Calculated properties

According to GGA-PBEsol, ordered Ta1.5Nb0.5O5 (space group Amm2) has a calculated minimum direct energy gap of 2.747 eV.
According to GGA-PBEsol, SrClI (space group F-43m) has a total (electronic + ionic) dielectric constant of 10.8.
At the GGA-PBEsol level, Zr4O7Te (space group Pmm2) shows an atomic volume of 14.1 Å³ per atom.
At the SevenNet-0 (machine-learned potential) level, ZrSiC2 (space group P3m1) shows a formation energy of -0.13 eV per atom.
According to SevenNet-l3i5 (machine-learned potential), Y2MnCoO6 (space group P-6m2) (ε_biax = +1% in the (11-20) plane) (remark: not the ground state) has an E_strained − E_unstrained of -0.626 meV atom⁻¹ and an average in-plane stress (tensile positive) of 1.163 GPa.
According to GGA-PBEsol, LaYAl2O6 (space group R32) (+1.6% biaxial strain in the (0001) plane) has an atomic volume of 10.7 Å³ per atom.
According to GGA-PBE, a two-dimensional (2D) nanosheet of GeTe (germanium(II) telluride) has an average distance from each atom to its closest neighbor of 2.737 Å, a thickness excluding van der Waals radii of 3.043 Å, a lattice parameter a of 4.238 Å, a length of lattice vector b of 4.372 Å and a ⟨dNN⟩ (Te site, 3-fold coordination) of 2.829 Å.
According to GGA-PBE, YSc2N3 (space group Cmcm) (-1.5% strain applied along the [010] axis) has a lattice parameter a of 11.62 Å, a length of lattice vector b of 6.497 Å, a unit-cell parameter c of 4.683 Å, a D_calc of 4.151 g/cm3, an average distance from each atom to its closest neighbor of 2.158 Å and a shortest bond length from N to its first coordination sphere of 2.114 Å.
According to LAK, FePtPdNi (space group Pmmm) (ε_biax = -1.5% in the (010) plane) has a net magnetic moment μ of 1.26 Bohr magnetons per atom.
At the MACE-MPA-0 (machine-learned potential) level, Ta3CN2 (space group P63/mmc) shows a total-energy difference E − E(ordered P-3m1) of -19.20 meV atom⁻¹.
At the CHGNet 0.3.0 (machine-learned potential) level, KNaPbN2 (space group P-4m2) shows an atomic volume of 20.9 Å³ per atom.
At the LDA level, L12 TaIr3 (space group Pm-3m) (remark: doubtful: it includes the strain energy of another functional's geometry) shows a formation energy of -0.66 eV per atom.